PBEsol run on GeYSbS₄ (I4̄m2), under 3 GPa pressure finished: lattice constant a = 5.352 Å, lattice constant c = 10.54 Å, density = 4.526 g/cm³, mean distance to the nearest neighbour = 2.639 Å, shortest distance from Ge to its first shell of neighbours = 2.589 Å, longest distance from Ge to its first shell of neighbours = 2.677 Å
PBEsol run on NdOBr (Cmme), +1.5% uniaxial strain along [100], other dimensions held finished: calculated band gap = 0.26 eV
PBE run on cubic perovskite CsCdF3 (Pm-3m), -2.4% biaxial strain in the (001) plane, other dimensions held finished: mean electron mass = 0.41 m_e
PBEsol run on NaBa3N (P63/mmc), +3% shear strain between [0001] and [1-100] finished: density of states within about 0.2 eV of the Fermi level = 0.773 states/eV per atom, energy relative to the unstrained cell = 0.119 meV/atom, shear stress = 0.032 GPa
PBE+D3(BJ) run on ReSSe (R3m) finished: energy of formation = -0.26 eV/atom
rev-vdW-DF2 run on Ga₂PCl (P3m1) finished: lattice constant a = 3.879 Å, lattice constant c = 33.02 Å, density = 3.177 g/cm³, mean distance to the nearest neighbour = 2.500 Å
GW (G₀W₀@PBE) run on HfSnO₄ (P4̄m2), lattice parameters set to HfTiO₄ values finished: calculated band gap = 3.42 eV
PBE run on ordered Sn₀.₂₅Ge₀.₂₅Si₀.₅O₂ (Pmmm) finished: lattice constant a = 2.886 Å, lattice constant b = 6.297 Å, lattice constant c = 6.374 Å, density = 5.383 g/cm³, mean distance to the nearest neighbour = 1.847 Å